Task: estimate the CHGNet 0.3.0 (machine-learned potential) result for the (100) facet of NaZnSb (P4/nmm, No. 129) (8.8 Å film).
Answer: γ$_{surf}$ 0.12 J/m^2

Task: estimate the PBE result for the (111) facet of Ba$_2$Si (Fm$\bar{3}$m, No. 225) (9.3 Å film) (remark: doubtful: it includes the strain energy of another functional's geometry).
Answer: γ$_{surf}$ 0.32 J/m^2

Q: What does r2SCAN give for the (010) facet of SnS (Pnma, No. 62) (4.0 Å film) (remark: doubtful: it includes the strain energy of another functional's geometry)?
A: The γ$_{surf}$ is 0.27 J/m^2.

Q: What does PBEsol give for the (10$\bar{1}$0) facet of wurtzite InAs (14.9 Å film)?
A: The γ$_{surf}$ is 0.48 J/m^2.
Measurements on InAs (F-43m) find a surface energy of 0.43 J/m² (single crystal, (110) face, indentation).

Q: What does optB88-vdW give for the (100) surface of RhGe (Pnma) (8.5 Å film) (remark: doubtful: it includes the strain energy of another functional's geometry)?
A: The γ$_{surf}$ is 2.02 J/m^2.

Task: estimate the MEAM (force field) result for the (110) surface of rock-salt NbC (Fm-3m) (7.9 Å film).
Answer: γ$_{surf}$ 2.69 J/m^2
When NbC (Fm-3m) is measured, the mean surface energy is 2.35 J/m².

Q: What does PBE give for the (100) surface of TiNbO4 (Cmmm) (9.9 Å film) (remark: doubtful: it includes the strain energy of another functional's geometry)?
A: The γ$_{surf}$ is 0.72 J/m^2.

Task: estimate the PBEsol result for the (100) facet of ordered TiSe$_{0.5}$S$_{0.5}$ (Imm2, No. 44) (4.9 Å film).
Answer: γ$_{surf}$ 1.48 J/m^2

Task: estimate the SevenNet-l3i5 (machine-learned potential) result for the (11$\bar{2}$0) facet of cadmoselite (CdSe) (8.6 Å film).
Answer: γ$_{surf}$ 0.24 J/m^2

Q: What does PET-MAD-S 1.6 (machine-learned potential) give for the (100) facet of Si$_5$C$_3$Ge$_2$ (C2, No. 5) (15.3 Å film) (remark: doubtful: the cells may differ in a second way, such as a distortion that only some of them made, so their differences needn't come from the stated change)?
A: The γ$_{surf}$ is 1.75 J/m^2.

Task: estimate the MACE-MPA-0 (machine-learned potential) result for the (100) facet of MoAs$_2$ (C2/m, No. 12) (7.9 Å film).
Answer: γ$_{surf}$ 1.37 J/m^2

Q: What does PBE give for the (111) facet of Ni (18.0 Å film) (remark: doubtful: it includes the strain energy of another functional's geometry)?
A: The γ$_{surf}$ is 1.94 J/m^2.
When Ni (Fm-3m) is measured, the mean surface energy is 1.94 J/m² (at melting point, in vacuum, zero creep).

Q: What does PET-OMAD-S (machine-learned potential) give for the (0001) facet of 4H-Ag (4.7 Å film)?
A: The γ$_{surf}$ is 0.97 J/m^2.
Measurements on Ag (Fm-3m) find a mean surface energy of 1.12 J/m² (polycrystal).

Q: What does rigid-ion Morse (force field) give for the (10$\bar{1}$0) facet of BaZnO$_2$ (P3$_1$21, No. 152) (11.9 Å film)?
A: The γ$_{surf}$ is 1.13 J/m^2.

Q: What does vdW-DF-C09 give for the (11-20) surface of ZnSiAsBi (R3m) (6.2 Å film) (remark: doubtful: it includes the strain energy of another functional's geometry)?
A: The γ$_{surf}$ is 0.70 J/m^2.

Task: estimate the PBEsol+D3 result for the (11$\bar{2}$0) facet of Ga$_3$PAsSb (P3m1, No. 156) (6.1 Å film) (remark: doubtful: it includes the strain energy of another functional's geometry).
Answer: γ$_{surf}$ 0.84 J/m^2

Task: estimate the LDA result for the (010) facet of CoPtSi$_2$ (Pmc2$_1$, No. 26) (17.7 Å film) (remark: doubtful: it includes the strain energy of another functional's geometry).
Answer: γ$_{surf}$ 2.59 J/m^2

Task: estimate the PBEsol result for the (110) facet of zinc-blende AlN (4.6 Å film).
Answer: γ$_{surf}$ 2.51 J/m^2

Q: What does LDA give for the (10$\bar{1}$0) facet of MgCd$_2$O$_3$ (P$\bar{3}$m1, No. 164) (11.2 Å film) (remark: doubtful: it includes the strain energy of another functional's geometry)?
A: The γ$_{surf}$ is 1.97 J/m^2.

Task: estimate the PBEsol result for the (100) facet of ordered Sc$_{0.6}$In$_{0.4}$N (C2/m, No. 12) (4.6 Å film).
Answer: γ$_{surf}$ 2.40 J/m^2

Q: What does r²SCAN+rVV10 give for the (11-20) surface of delta-WN (P-6m2) (8.6 Å film) (remark: doubtful: it includes the strain energy of another functional's geometry)?
A: The γ$_{surf}$ is 2.27 J/m^2.

Task: estimate the EAM (force field) result for the (010) facet of CoPtNi (Imm2, No. 44) (5.4 Å film).
Answer: γ$_{surf}$ 2.40 J/m^2

Task: estimate the PBEsol+D3(BJ) result for the (11$\bar{2}$0) facet of hexagonal GaP (11.6 Å film) (remark: doubtful: it includes the strain energy of another functional's geometry).
Answer: γ$_{surf}$ 1.08 J/m^2
Experimentally, GaP (F-43m) has a surface energy of 2 J/m² (single crystal, (111) face, indentation bend fracture).

Q: What does PBE give for the (11$\bar{2}$0) facet of ordered Cd$_{0.5}$Zn$_{0.5}$Se$_{0.5}$Te$_{0.5}$ (P3m1, No. 156) (4.3 Å film) (remark: doubtful: it includes the strain energy of another functional's geometry)?
A: The γ$_{surf}$ is 0.17 J/m^2.

Task: estimate the PET-OMat-S (machine-learned potential) result for the (11-20) surface of NiAl3 (R-3m) (4.2 Å film).
Answer: γ$_{surf}$ 1.27 J/m^2

Q: What does PBE give for the (11$\bar{2}$0) facet of Ag$_5$In$_3$ (P$\bar{3}$m1, No. 164) (6.2 Å film)?
A: The γ$_{surf}$ is 0.50 J/m^2.

Task: estimate the LDA result for the (110) facet of L21 Ni$_2$MnSn (4.2 Å film) (remark: doubtful: it includes the strain energy of another functional's geometry).
Answer: γ$_{surf}$ 1.64 J/m^2

Task: estimate the PBE result for the (010) facet of Fe$_2$CoNi (Cm, No. 8) (5.0 Å film).
Answer: γ$_{surf}$ 2.34 J/m^2

Task: estimate the PBE result for the (100) facet of ordered PdGe$_{0.5}$Si$_{0.5}$ (Pmn2$_1$, No. 31) (7.0 Å film) (remark: doubtful: it includes the strain energy of another functional's geometry).
Answer: γ$_{surf}$ 1.30 J/m^2

Q: What does r2SCAN give for the (100) facet of monoclinic TiO (16.7 Å film) (remark: doubtful: it includes the strain energy of another functional's geometry)?
A: The γ$_{surf}$ is 2.47 J/m^2.

Task: estimate the PBE result for the (100) facet of Tl$_2$CdGeTe$_4$ (I$\bar{4}$2m, No. 121) (12.5 Å film) (remark: doubtful: it includes the strain energy of another functional's geometry).
Answer: γ$_{surf}$ 0.11 J/m^2

Task: estimate the PBE result for the (010) facet of Zr$_3$WRu$_2$Si$_3$ (Amm2, No. 38) (17.8 Å film).
Answer: γ$_{surf}$ 2.47 J/m^2